First-principles data

When CaCl2CsI [I4/mcm] is calculated with at 0 K, the Pockels tensor, the largest component of the clamped Pockels tensor is 0.00 pm/V, the largest clamped electro-optic figure of merit n³r/ε with ε along the field is 0.00 pm/V and the n³r^S in the optimum orientation is 0.0 pm/V. We ran at 0 K, r2SCAN+rVV10 on GeNaNbO5 [Cc] and found that its largest component of the clamped Pockels tensor is 32.81 pm/V, its max. n³r^S is 276.8 pm/V and its maximum clamped electro-optic figure of merit n³r/ε (ε along the field) is 10.47 pm/V. We ran at 0 K, r2SCAN on CsH4O5Ta [Imm2] and found that its largest component of the clamped Pockels tensor is 13.79 pm/V, its n³r^S in the optimum orientation is 87.4 pm/V and its largest clamped electro-optic figure of merit n³r/ε with ε along the field is 8.40 pm/V. We ran at 0 K, r2SCAN on BaH6IrRb [F-43m] and found that its largest component of the clamped Pockels tensor is 7.22 pm/V, its max. n³r^S is 43.5 pm/V and its maximum clamped electro-optic figure of merit n³r/ε (ε along the field) is 5.61 pm/V. When AgCdO4V [I-4] is calculated with at 0 K, r2SCAN, the largest component of the clamped Pockels tensor is 9.32 pm/V, the max. n³r^S is 74.3 pm/V and the maximum clamped electro-optic figure of merit n³r/ε (ε along the field) is 9.23 pm/V. We ran at 0 K, r2SCAN on Ag2Br2HgI2 [C2] and found that its largest component of the clamped Pockels tensor is 16.41 pm/V, its n³r^S in the optimum orientation is 153.0 pm/V and its largest clamped electro-optic figure of merit n³r/ε with ε along the field is 17.21 pm/V. We ran at 0 K, r2SCAN on CsHNa2Se2 [I4mm] and found that its largest component of the clamped Pockels tensor is 21.21 pm/V, its max. n³r^S is 204.6 pm/V and its maximum clamped electro-optic figure of merit n³r/ε (ε along the field) is 16.62 pm/V. When lanthanum trifluoride (LaF3) [P63cm] is calculated with at 0 K, r2SCAN, the largest component of the clamped Pockels tensor is 0.56 pm/V, the n³r^S in the optimum orientation is 2.6 pm/V and the largest clamped electro-optic figure of merit n³r/ε with ε along the field is 0.18 pm/V. When AuLi2PS4 [C2] is calculated with at 0 K, r2SCAN, the largest component of the clamped Pockels tensor is 7.54 pm/V, the n³r^S in the optimum orientation is 86.1 pm/V and the largest clamped electro-optic figure of merit n³r/ε with ε along the field is 9.93 pm/V. When LaNbO6Ti [Pna21] is calculated with at 0 K, LDA, the largest component of the clamped Pockels tensor is 5.53 pm/V, the max. n³r^S is 95.4 pm/V and the largest clamped electro-optic figure of merit n³r/ε with ε along the field is 0.79 pm/V. We ran at 0 K, r2SCAN on lead hydroxide bromide (Pb(OH)Br) [P63mc] and found that its largest component of the clamped Pockels tensor is 19.26 pm/V, its max. n³r^S is 208.5 pm/V and its largest clamped electro-optic figure of merit n³r/ε with ε along the field is 13.81 pm/V. We ran at 0 K, the Pockels tensor on ordered AgTa0.5Nb0.5O3 [C2/m] and found that its largest component of the clamped Pockels tensor is 0.00 pm/V, its largest clamped electro-optic figure of merit n³r/ε with ε along the field is 0.00 pm/V and its n³r^S in the optimum orientation is 0.0 pm/V. We ran at 0 K, r2SCAN on Li4O5W [I4] and found that its largest component of the clamped Pockels tensor is 6.42 pm/V, its max. n³r^S is 46.2 pm/V and its maximum clamped electro-optic figure of merit n³r/ε (ε along the field) is 3.60 pm/V. We ran at 0 K, PBEsol on BiCl2LaO2 [P4mm] and found that its largest component of the clamped Pockels tensor is 8.39 pm/V, its max. n³r^S is 103.2 pm/V and its largest clamped electro-optic figure of merit n³r/ε with ε along the field is 3.71 pm/V. When NaO6VW [P1] is calculated with at 0 K, LDA, the largest component of the clamped Pockels tensor is 112.38 pm/V, the max. n³r^S is 2081.5 pm/V and the largest clamped electro-optic figure of merit n³r/ε with ε along the field is 30.90 pm/V. When AlAsTeZn [R3m] is calculated with at 0 K, r2SCAN, the largest component of the clamped Pockels tensor is 2.60 pm/V, the max. n³r^S is 65.2 pm/V and the maximum clamped electro-optic figure of merit n³r/ε (ε along the field) is 5.92 pm/V. When rubidium germanium iodide (RbGeI3) [R3c] is calculated with at 0 K, r2SCAN, the largest component of the clamped Pockels tensor is 47.00 pm/V, the max. n³r^S is 528.9 pm/V and the maximum clamped electro-optic figure of merit n³r/ε (ε along the field) is 45.74 pm/V. We ran at 0 K, the Pockels tensor on Cl4Na2Sn [Cmmm] and found that its largest component of the clamped Pockels tensor is 0.00 pm/V, its maximum clamped electro-optic figure of merit n³r/ε (ε along the field) is 0.00 pm/V and its max. n³r^S is 0.00 pm/V. When NaNbO2F2 [P21/c] is calculated with at 0 K, the Pockels tensor, the largest component of the clamped Pockels tensor is 0.00 pm/V, the maximum clamped electro-optic figure of merit n³r/ε (ε along the field) is 0.00 pm/V and the max. n³r^S is 0.00 pm/V. We ran at 0 K, r2SCAN on ordered Rb0.5Li0.5GeI3 [R3] and found that its largest component of the clamped Pockels tensor is 27.85 pm/V, its max. n³r^S is 263.4 pm/V and its maximum clamped electro-optic figure of merit n³r/ε (ε along the field) is 26.86 pm/V. When MoNO4P [Cmc21] is calculated with at 0 K, r2SCAN, the largest component of the clamped Pockels tensor is 32.47 pm/V, the n³r^S in the optimum orientation is 394.5 pm/V and the largest clamped electro-optic figure of merit n³r/ε with ε along the field is 25.86 pm/V. We ran at 0 K, the Pockels tensor on NaCl-type cesium bromide and found that its largest component of the clamped Pockels tensor is 0.00 pm/V, its largest clamped electro-optic figure of merit n³r/ε with ε along the field is 0.00 pm/V and its n³r^S in the optimum orientation is 0.0 pm/V. We ran at 0 K, r2SCAN on CaN3W [P1] and found that its largest component of the clamped Pockels tensor is 33.04 pm/V, its max. n³r^S is 909.2 pm/V and its maximum clamped electro-optic figure of merit n³r/ε (ε along the field) is 38.27 pm/V. We ran at 0 K, r2SCAN on NO4PW [Cmc21] and found that its largest component of the clamped Pockels tensor is 39.69 pm/V, its n³r^S in the optimum orientation is 584.2 pm/V and its largest clamped electro-optic figure of merit n³r/ε with ε along the field is 33.84 pm/V.